β-Si3N4 [P63/m], Se_N, on the N site with 3 Si neighbours at a mean 1.73 Å, net spin 1 μB at charge 0 and 0 μB at charge -1
functional: HSE06
remark: one charge is never the lowest (negative U)
(0/-) thermodynamic transition level above the valence band edge: 3.56 eV
(0/-) thermodynamic transition level below the conduction band edge: 2.20 eV

CH3CHCH2* → CH2CHCH2* + H* step on the Ni-terminated δ-Ni2Si(100) slab (axes b < a < c)
functional: harmonic transition-state theory on RPBE//rev-vdW-DF2
log10 of the rate constant of the forward reaction in s⁻¹ at 200 °C: 5.2
log10 of the rate constant of the forward reaction in s⁻¹ at 300 °C: 6.5
log10 of the rate constant of the forward reaction in s⁻¹ at 400 °C: 7.4
log10 of the reverse rate constant in s⁻¹ at 300 °C, per site at unit coverages: 8.6
log10 of the reactive uptake coefficient per gas-surface collision at T = 300 °C: -5.6

the reaction CCHCHCC* → CHCHCC* + C* on Mo/N-terminated β-Mo2N(001)
functional: RPBE//rev-vdW-DF2
activation energy (Ea) relative to the adsorbed reactant state: 1.02 eV

the product complex of the gas-phase ligand exchange TaI5 + AlCl3 → TaClI4 + AlCl2I, singlet
functional: ωB97M-V//ωB97X-D3(BJ)
remark: not checked against measurements
enthalpy relative to the separated reactants at 298 K: -98.2 kJ mol⁻¹

Cl substituting for Al at the Σ11 (113)[1-10] symmetric tilt grain boundary in L12 Al3Sc, 0.9 solute atoms per nm²
functional: PBEsol + Landauer transport
remark: the same calculation in r2SCAN missed its lab check on pure metals' clean boundaries; may not be converged
ΔγGB (specific resistance change from the clean GB): 0.040 fΩ m²
RA product: 1.76 fΩ m²
average probability of electron reflection: 50.3 %
area-normalised Landauer conductance, G/A: 0.2859 ×10¹⁵ S/m²

reaction WHF2(g) + e⁻ → WF2⁺(g) + H⁻(g) + e⁻
functional: PBE0-D3(BJ)//ωB97X-D3(BJ)
remark: not checked against measurements; a ground state's spin is unsure
thermodynamic energy threshold E_thr at 0 K: 10.49 eV

amorphous SiO2 with 4.1 OH per nm², (2,4-dimethylpentadienyl)(ethylcyclopentadienyl)ruthenium adsorbed on a full inhibitor layer of acetic acid (bound by AcOH + OH* → C2H3O2* + H2O; 3.4 per nm²), less one molecule per cell,, 1.45 nm² cell
functional: transition-state theory on rev-vdW-DF2//r2SCAN+rVV10
remark: not checked against measurements; one patch of a glass that a learned potential made; the slab has a lower form; with estimated vibrations
lg(k_des/s⁻¹), molecular desorption, T = 150 °C: 11.8

gas-phase reaction Sn(nPr)4 → Sn(nPr)3 + nPr
functional: a collision-limit estimate on ωB97M-V//PBE0-D3(BJ)
remark: not checked against measurements
maximum possible log10 k∞ at 200 °C, k∞ in s⁻¹: -9.3
maximum possible log10 k∞ at 300 °C, k∞ in s⁻¹: -3.8
maximum possible log10 k∞ at 400 °C, k∞ in s⁻¹: 0.0

gaseous SnMe2(OH)2⁻, doublet, anion of: dihydroxodimethyltin
functional: ωB97X-D3(BJ)
shortest distance from the central tin atom to a ligand carbon atom: 2.159 angstrom
longest Sn–C distance from the central atom to a ligand: 2.172 angstrom
tin–oxygen distance (centre to ligand): 2.122 angstrom
C–Sn–C valence angle: 103 °
narrowest C–Sn–O angle: 94 °
widest C–Sn–O angle: 98 °

bond scission in adsorbed TiI4 yielding TiI3* + I* on the Si/Ti-terminated (131) plane of the C54 polymorph of TiSi2 (Miller indices for a < b < c)
functional: r2SCAN+rVV10//rev-vdW-DF2
remark: this method puts whole depositions too far uphill
ΔE_rxn (species adsorbed separately): -0.61 eV

a single O adatom on bare GaN(10-10)
functional: transition-state theory on r2SCAN+rVV10
remark: this method missed its lab check on barriers; the search for paths was incomplete; the program warned about an electronic state
surface-diffusion hop rate per path, lowest-barrier direction, 25 °C: 2e-05 s⁻¹
surface-diffusion hop rate per path, lowest-barrier direction, 100 °C: 0.087 s⁻¹
surface-diffusion hop rate per path, lowest-barrier direction, 250 °C: 1200 s⁻¹
surface-diffusion hop rate per path, lowest-barrier direction, 400 °C: 250000 s⁻¹

zinc-blende CdTe [F-43m], Zn on Cd's site, neutral, 1e20 defects/cm³
functional: PBEsol (partly with r2SCAN force constants) + T-matrix and Boltzmann transport
remark: the same calculation in r2SCAN missed its lab check; a lower structure may have been missed; this charge state may not be the stable one
lattice thermal conductivity at room temperature with defect scattering from the mass difference only: 5.92 W m-1 K-1
LTC at room temperature with the defect modelled solely by changes in interatomic force constants: 5.86 W m-1 K-1

amorphous InGaZnO4, O atom (neighbours Ga at 1.82 Å (which has 4 O), Zn at 1.93 Å (4 O), In at 2.11 Å (5 O)), defect-free, quenched sample 4, 1 eV broadening, energy scale calibrated to ZnO's measured peak
functional: r2SCAN with half a core hole
remark: such values missed their lab check; a learned potential made the glass
E_onset (O K-edge, σ = 0.25 Mb): 532.14 eV
O K-edge XAS centroid (528–548 eV): 538.94 eV
O K-edge NEXAFS peak position (1st of 3): 536.4 eV
O K-edge photoabsorption peak location (no. 2 of 3): 541.9 eV
O K-edge XANES peak position (peak 3 of 3): 544.6 eV

bare Mo(110), C atom (bonded to 3 H and C) of intact adsorbed BuOH, coverage 0.89 per nm²
functional: RPBE ΔSCF on r2SCAN+rVV10 geometries
remark: not checked against measurements; the hole is probably overscreened in this small cell
core-level C 1s binding-energy shift (relative to C bonded to 3 H and C in gaseous BuOH, after adding the adsorbate-free surface's work function): -1.07 eV

uncovered (0001) face of ruthenium, surface Ru atom (bonded to 9 Ru, and to Si of the adsorbate; level with the adsorbate-free surface's top heavy atom) beside reacted Si(nPr)Cl3 (split into C3H7Cl2Si (on Ru) and Cl (on Ru)), coverage 0.99 per nm²
functional: PBEsol ΔSCF on r2SCAN+rVV10 geometries
remark: its lab check passed, but had no case like this; other products may be lower
EB(Ru 3d5/2) (EF = 0, calibrated to one experimental line): 279.62 eV
XPS chemical shift of Ru 3d5/2 from the substrate component: -0.38 eV

clean (111) facet of Cu, (cyclopentadienyl)tris(dimethylamido)hafnium adsorbed on a full inhibitor layer of 1,3-dimethylimidazol-2-ylidene (bound by IMe → C5H7N2* + ½ H2; 3.4 per nm²), 1.48 nm² cell, gas at 10 Pa
functional: transition-state theory on rev-vdW-DF2//r2SCAN+rVV10
remark: not checked against measurements; with estimated vibrations
log10 θ_mol,eq (fractional, non-reactive) at 250 °C: -9.4

gas-phase reaction AlH3(thf) → AlH3 + THF, thf: tetrahydrofuran
functional: a collision-limit estimate on CCSD(T)//PBE0-D3(BJ)
remark: not checked against measurements
maximum possible log10 k∞ at 200 °C, k∞ in s⁻¹: 5.7
maximum possible log10 k∞ at 300 °C, k∞ in s⁻¹: 7.7
maximum possible log10 k∞ at 400 °C, k∞ in s⁻¹: 9.1

gas-phase dissociative ionization e⁻ + CH3CF=CH2 → CH2=CF⁺ + CH3 + 2 e⁻, parent molecule: 2-fluoropropene
functional: CCSD(T)//ωB97X-D3(BJ)
thermodynamic energy threshold E_thr at 0 K: 13.34 eV

reaction HI* → H* + I* on Al-terminated θ-CuAl2(001) precovered with 10.9 F per nm², 1.46 nm² cell
functional: RPBE//rev-vdW-DF2
remark: the layer has a lower arrangement that the search missed; the surface itself rearranges; counts from the reactant's rearranged layer; the top may be too high, as its layer is in a higher form than the reactant's; the search may have missed a lower arrangement of the layer; may include a further rebuilding of the surface; only an estimate, as no saddle converged
coverage-induced shift of the transition-state energy from its clean-surface value, both relative to the gas phase: 0.38 eV

first-order saddle point on the gas-phase ligand-exchange pathway from SiH2Cl2 + AlH3 to SiH3Cl + AlH2Cl, singlet path
functional: ωB97X-D3(BJ)
magnitude of the imaginary vibrational frequency: 265 cm-1
r_Si–Al (extra reactant–reactant bond): 2.89 angstrom
Mayer bond index of the additional Si–Al bond joining the two reactants: 0.20
Σq_Hirshfeld (atoms of reactant 1): 0.00 e

4H-SiC, Ge_Si, 4H polytype, hexagonal (h) Si site, neutral, 1e20 defects/cm³
functional: PBEsol (partly with r2SCAN force constants) + T-matrix and Boltzmann transport
remark: the same calculation in r2SCAN missed its lab check
average inverse relaxation time for phonon-defect scattering at 2 THz (force-constant change ΔK only): 0.0022 ns⁻¹
average inverse relaxation time for phonon-defect scattering at 3 THz (force-constant change ΔK only): 0.015 ns⁻¹
average inverse relaxation time for phonon-defect scattering at 4 THz (force-constant change ΔK only): 0.062 ns⁻¹
average inverse relaxation time for phonon-defect scattering at 6 THz (force-constant change ΔK only): 0.67 ns⁻¹
average inverse relaxation time for phonon-defect scattering at 8 THz (force-constant change ΔK only): 6.8 ns⁻¹
average inverse relaxation time for phonon-defect scattering at 12 THz (force-constant change ΔK only): 4.2 ns⁻¹

the aqueous cleavage of the Si-Ge bond of SiH2(OH)-Ge(SiH3)3 (a cluster model of SiGe) by HF2⁻, 3 further explicit waters, etchant at 1 mol/L, associative path
functional: ωB97M-V/SMD//B3LYP-D4
remark: this method missed its lab check; the change with temperature is unreliable; rough, as its top isn't a saddle; ωB97M-V's barriers for Ge and SiGe are far above those from measured etch rates
free energy of activation ΔG_act (80 °C, max. rise from reactants or any prior minimum): 71.3 kJ mol⁻¹
common logarithm of the transition-state theory (TST) rate per bond per second in 1 molar etchant at 80 °C: 2.3

hexagonal Co [P63/mmc], cleavage along a (0001) plane doped with Re at Co sites, 4.78 Re per nm² or 1 per 4 primitive cells of the plane, neutral cell, cut between atomic planes 1.98 Å apart
functional: r2SCAN+rVV10 on rescaled PBEsol geometries
remark: not checked against measurements
rigid ΔW_sep per Re atom (doped minus pure crystal): 0.28 eV
ideal cleavage strength (rigid separation, estimated at the opening where the PBEsol stress peaks): 37.5 GPa
relative change in peak traction with respect to the pure crystal, estimated at the PBEsol peak opening: 1.8 %

α-Al2O3 [R-3c], Co_i, net spin 0 μB at charge -1 and 1 μB at charge -2
functional: HSE06
(-/2-) thermodynamic transition level above the valence band edge: 7.80 eV
(-/2-) thermodynamic transition level below the conduction band edge: 0.31 eV

β-Ga2O3 [C2/m], Y_Ga, charge 0, on the Ga site with 6 O at 1.94 to 2.07 Å
functional: r²SCAN
Bader charge of one O atom 2.1 Å from the defect center: -1.34 e
mean QTAIM charge q(O) of 2 atoms 2.2 Å from the centre of the defect: -1.33 e
mean QTAIM charge q(O) of 3 atoms 2.3 Å from the centre of the defect: -1.34 e
mean QTAIM charge q(Ga) of 2 atoms 3.1 Å from the centre of the defect: 2.00 e
Bader charge of one O atom 3.1 Å from the defect center: -1.31 e
mean net Bader charge of 2 gallium atoms located 3.3 Å from the center of the defect (algebraically lower of 2 site types there): 1.90 e

boron- and fluorine-doped TiO2 anatase (1 B in place of titanium and 1 F in place of oxygen in 8 formula units), lowest arrangement found, stress-free, space group P1, the ideal anatase cell's axes a ≤ b
functional: PBEsol
remark: not checked against measurements; includes local shifts around the defects
average Ti polar off-centering along a: 0.008 angstrom
mean Ti polar displacement along the b axis: 0.013 angstrom
average c-axis polar displacement of titanium atoms: 0.036 angstrom

interstitial F at the MoSi2(110)/TaN(0001) coincidence interface (tetragonal MoSi2, Ta-terminated WC-type TaN), most stable interstitial site, one solute atom per 0.71 nm², matched at 4:9 surface cells, rotated by 0.1°, TaN strained by 2.8% and 2.5%
functional: r²SCAN
remark: not checked against measurements; an idealized interface, with no sites tried inside the TaN
energy of the segregated solute minus that of the solute at an interstitial site in bulk MoSi2: -4.12 eV

gaseous CuCp(SMe2), name: (cyclopentadienyl)(dimethyl sulfide)copper
functional: ωB97M-V//ωB97X-D3(BJ)
remark: not checked against measurements; the double hybrid and the other functionals disagree
VIE: 6.99 eV

gaseous TaCl2Br2⁺, cation of: dibromodichlorotantalum
functional: ωB97M-V//ωB97X-D3(BJ)
ground state multiplicity M: 1

gas-phase ion-pair process e⁻ + SnCl2(OH) → SnCl2⁺ + OH⁻ + e⁻
functional: B2GP-PLYP-D3(BJ)//ωB97X-D3(BJ)
remark: not checked against measurements
thermodynamic energy threshold E_thr at 0 K: 10.00 eV

Br-passivated 2×1 Si(100) surface with each dimer atom capped by a single Br, one impact of a neutral 15 eV Ar atom, incident along the normal, aimed at a point 0.1 Å from the highest atom, which is Br, on a line that passes 0.10 Å from Br 2.1 Å above the top and 0.70 Å from Si at the top, slab at 0 K, at the moment of the greatest force on the projectile
functional: RPBE on r2SCAN geometries
remark: not checked against measurements; one trajectory, not a mean
E_pot relative to the resting slab plus the isolated projectile: 10.91 eV

Hf(NMe2)4 adsorbed on bare monoclinic HfO2(001), coverage 0.95 per nm², intact
functional: r2SCAN+rVV10
remark: partly dissociated, with a bond stretched by over 18%; the clean slab may have lower forms
d_min(N_ads-Hf_surf): 2.15 angstrom
d_min(Hf_ads-O_surf): 2.17 angstrom
largest Hf-N bond length change upon adsorption: 0.381 angstrom
largest C-N bond length change upon adsorption: 0.043 angstrom
largest C-H bond length change upon adsorption: -0.014 angstrom